First-principles data

We ran HSE on the (021) surface of montroydite (HgO) in Pnma (ending in O over 2 Hg, from the bulk band edges) and found that its EA is 4.37 eV.

We ran HSE on the (01-1) surface of CaMn4Si5O15 in P-1 (ending in half a plane of O over Mn (out of MnO), O (out of MnO), half a plane of O and Si, from the bulk band edges) and found that its EA is 2.23 eV.

When monoclinic K2AgF4 (010) (F termination above K, from the bulk band edges) is calculated with r²SCAN, the EA is 4.12 eV.

When orthorhombic AgAsS (010) in Pnma (half a plane of AgAsS termination above AgAsS, from the bulk band edges) is calculated with HSE, the EA is 4.25 eV.

When the (110) surface of C20H26CoF8N4O10 in P-1 (ending in H (out of C2OH) over C (out of C2OH), 2 H (out of FH2), HN (out of H2N), CH (out of COH), C, OH (out of OFH), CN, half a plane of H and CF, from the bulk band edges) is calculated with r2SCAN+rVV10, the EA is 2.07 eV.

When monoclinic CrPSe3S (001) in C2/m (2 Se termination above Se, from the bulk band edges) is calculated with r2SCAN+rVV10, the EA is 5.02 eV.

We ran HSE on the (101) surface of Ag2InGaS4 in I-4 (ending in S over In, from the bulk band edges) and found that its EA is 4.65 eV.

When monoclinic Y4N2Te2Se (20-1) in C2/m (half a plane of Se termination above YTe, from the bulk band edges) is calculated with r²SCAN, the EA is 4.06 eV.

We ran HSE on the (110) surface of Ba2ZnN2 in I4/mmm (ending in Ba2ZnN2 over Ba2ZnN2, from the bulk band edges) and found that its EA is 1.95 eV.

When orthorhombic Sr7GeN6 (100) in Pbcn (Sr termination above Sr and N, from the bulk band edges) is calculated with r²SCAN, the EA is 0.36 eV.

When tetragonal MgBeSe2 (110) in I-42d (Se termination above MgBe, from the bulk band edges) is calculated with HSE, the EA is 2.87 eV.

We ran r2SCAN+U on rhombohedral Ni2ScSbO6 (11-20) in R3 (O termination above 2 O, from the bulk band edges) and found that its EA is 4.08 eV.

We ran HSE on δ-GeS2 (101) (S termination above Ge, S, S, GeS and S, from the bulk band edges) and found that its EA is 2.82 eV.

When orthorhombic Ca5Se4S (105) in Immm (Ca5Se4S termination above Ca5Se4S, from the bulk band edges) is calculated with HSE, the EA is 2.20 eV.

We ran HSE on orthorhombic Mg2CdSeS2 (100) in Cmc21 (CdSe termination above MgS, from the bulk band edges) and found that its EA is 3.71 eV.

We ran r2SCAN+rVV10 on monoclinic C6H15NO8 (001) in P21 (H (out of CH) termination above H, N, half a plane of H, half a plane of H, H, C, C (out of CH) and H2O, from the bulk band edges) and found that its EA is -0.29 eV.

We ran r²SCAN on the (010) surface of RbH2PO3 in P21/c (ending in half a plane of H over O (out of H2O), RbO, P, O, 2 H (out of H2O), O, half a plane of H and RbO, from the bulk band edges) and found that its EA is -0.73 eV.

When the (001) surface of NbP2S8 in P-4n2 (ending in 2 S over P, from the bulk band edges) is calculated with r²SCAN, the EA is 3.87 eV.

When tetragonal AgCu2PS4 (112) in I-42m (2 S termination above S, from the bulk band edges) is calculated with HSE, the EA is 3.73 eV.

When orthorhombic MnPt3O6 (100) in Cmmm (half a plane of Pt termination above 2 O, from the bulk band edges) is calculated with r²SCAN, the EA is 5.17 eV.

When rhombohedral ZnIn4P4S (11-20) in R3m (ZnIn4P4S termination above ZnIn4P4S, from the bulk band edges) is calculated with r2SCAN+rVV10, the EA is 4.27 eV.

We ran r²SCAN on ullmannite-type IrSbSe (110) (Se termination above Ir2SbSe, from the bulk band edges) and found that its EA is 3.95 eV.

When orthorhombic LaScO3 (010) (half a plane of LaO termination above O, from the bulk band edges) is calculated with HSE, the EA is -0.63 eV.

When monoclinic Sr(SCN)2 (001) in C2/c (N termination above C, from the bulk band edges) is calculated with r²SCAN, the EA is 2.86 eV.